Crystal & Symmetry & Case & Functional & Result \\
\hline
Pb2SnSe3 & P2/m & neutral Se vacancy (site 2 of 4), 24-atom cell & HSEsol & theoretical HOMO-LUMO gap 0.000 eV \\
Sn$_{2}$SiGe$_{3}$ & P3m1 & - & LDA & theoretical HOMO-LUMO gap 0.000 eV \\
ordered GaTe$_{0.25}$Se$_{0.25}$S$_{0.5}$ & P3m1 & Bi dopant on a Se site, 1 in 4 & optB88-vdW & theoretical HOMO-LUMO gap 0.000 eV \\
ordered SnSe$_{0.5}$Te$_{0.5}$ & R$\bar{3}$m & As dopant on a Se site, 25% As & PBE & theoretical HOMO-LUMO gap 0.000 eV \\
ordered In$_{0.25}$Ga$_{0.75}$As$_{0.5}$Sb$_{0.5}$ & Amm2 & neutral antisite Sb on the As sublattice, 32-atom cell & r2SCAN+rVV10 & theoretical HOMO-LUMO gap 0.000 eV \\
Al$_{2}$Ga$_{5}$PAs$_{6}$ & R3m & neutral As vacancy (site 1 of 6), 42-atom cell & LDA & theoretical HOMO-LUMO gap 0.000 eV \\
AlGaInSb$_{3}$ & P3m1 & under +1% of biaxial strain in the (0001) plane (on the ordered crystal's own axes) & RPBE & theoretical HOMO-LUMO gap 0.000 eV \\
AlGa$_{2}$Sc$_{3}$N$_{6}$ & Cm & neutral Sc vacancy (site 1 of 3), 36-atom cell & PBEsol0 & theoretical HOMO-LUMO gap 1.399 eV; net spin magnetization integrated over the cell 3 μB; largest local magnetic moment (spin contribution) 0.637 μB \\